Simulation summary

Crystal & Symmetry & Case & Theory & Result & experimental value \\
\hline
trigonal indium(II) selenide (InSe) & P3̄m1 & - & r2SCAN+rVV10 & ρ_calc 5.47 g/cm³; formation energy with respect to competing phases -37 meV atom⁻¹; cohesive energy Ec 3.32 eV/atom & InSe (rhombohedral, R3m): density 5.59 g/cm³ \\
rock salt barium monosulfide & - & - & r²SCAN & ρ_calc 4.24 g/cm³; formation energy with respect to competing phases -330 meV atom⁻¹; cohesive energy Ec 4.91 eV/atom & density 4.25 g/cm³, cohesive energy 918 kJ/mol (heats of formation) \\
orthorhombic ThReB₄ & Cmmm & - & r2SCAN+rVV10 & ρ_calc 11.51 g/cm³; formation energy with respect to competing phases -20 meV atom⁻¹; cohesive energy Ec 7.19 eV/atom; electronic density of states at the Fermi level N(EF) 0.21 per eV per atom & - \\
tetragonal SrAu₂Se₂ & I4₁/amd & - & r²SCAN & ρ_calc 7.87 g/cm³; cohesive energy Ec 3.69 eV/atom & - \\
cubic Cd₆SiTe₈ & F4̄3m & - & r2SCAN+rVV10 & ρ_calc 5.69 g/cm³; formation energy with respect to competing phases 66 meV atom⁻¹; cohesive energy Ec 2.55 eV/atom & - \\
monoclinic Ba₂SiTe₂Se₂ & P2₁/m & - & r2SCAN+rVV10 & ρ_calc 5.11 g/cm³; formation energy with respect to competing phases -17 meV atom⁻¹; cohesive energy Ec 4.34 eV/atom & - \\
triclinic BiNiO(AsO₄) & P1̄ & - & r2SCAN+U+rVV10 & ρ_calc 6.85 g/cm³; formation energy with respect to competing phases 3 meV atom⁻¹ & - \\
NaCl-type strontium monosulfide & - & without spin polarization & r²SCAN & ρ_calc 3.60 g/cm³; cohesive energy Ec 4.83 eV/atom & SrS (Fm-3m): cohesive energy 910 kJ/mol, or 4.72 eV per atom (heats of formation); SrS (NaCl type, Fm-3m): density 3.7 g/cm³ \\
GdCoSi & P4/nmm & - & r²SCAN & ρ_calc 7.71 g/cm³; formation energy with respect to competing phases -36 meV atom⁻¹; cohesive energy Ec 5.14 eV/atom; electronic density of states at the Fermi level N(EF) 0.53 per eV per atom & - \\
trigonal strontium zinc niobate (Sr₃ZnNb₂O₉) & P3̄m1 & - & r²SCAN & ρ_calc 5.62 g/cm³; formation energy with respect to competing phases -6 meV atom⁻¹; cohesive energy Ec 6.00 eV/atom & density 5.667 g/cm³ (1:2 ordered hexagonal perovskite, theoretical density from lattice parameters) \\
triclinic Lu₈MnGe₃O₂₀ & P1 & - & r²SCAN & ρ_calc 7.76 g/cm³; formation energy with respect to competing phases 61 meV atom⁻¹; cohesive energy Ec 6.43 eV/atom & - \\
TbFeSi & P4/nmm & - & r2SCAN+rVV10 & ρ_calc 7.45 g/cm³; formation energy with respect to competing phases 58 meV atom⁻¹; electronic density of states at the Fermi level N(EF) 0.78 per eV per atom & - \\
MgCdZn2Te4 & I-4 & - & r²SCAN & ρ_calc 5.14 g/cm³; formation energy with respect to competing phases 10 meV atom⁻¹; cohesive energy Ec 2.53 eV/atom & - \\
monoclinic Sc₅SbSe₅ & C2/m & - & r2SCAN+rVV10 & ρ_calc 4.94 g/cm³; formation energy with respect to competing phases 39 meV atom⁻¹; cohesive energy Ec 5.18 eV/atom; electronic density of states at the Fermi level N(EF) 0.36 per eV per atom & - \\
tetragonal SrCu₂S₂ & I4₁/amd & - & r²SCAN & ρ_calc 4.19 g/cm³; formation energy with respect to competing phases 42 meV atom⁻¹; cohesive energy Ec 4.18 eV/atom & - \\
tetragonal Cs₂CaBr₄ & I4/mmm & - & r2SCAN+rVV10 & ρ_calc 3.68 g/cm³; formation energy with respect to competing phases 8 meV atom⁻¹; cohesive energy Ec 3.58 eV/atom & - \\